Q: What does DFT-PBE give for the (100) surface of GaPSe4 (I-4) (6.0 Å film)?
A: The ionization energy is 5.78 eV.

Q: What does DFT (LDA) give for the (112̄0) face of rhombohedral InAlNSb (R3m) (thickness t = 5.8 Å)?
A: The calculated band gap is 0.00 eV.

Task: estimate the PET-OMat-S (machine-learned potential) result for Si substituting for As in SrAuAs (Cmcm) (under +3% of biaxial strain in the (10-10) plane (on the ordered crystal's own axes), 1 in 8).
Answer: substitution energy 0.82 eV

Q: What does SCAN give for Si substituting for N in Al4AsN3 (P-43m) (1 in 12) (remark: doubtful)?
A: The net spin moment of the cell is 0.258 μB and the largest spin moment on one atom is 0.025 μB.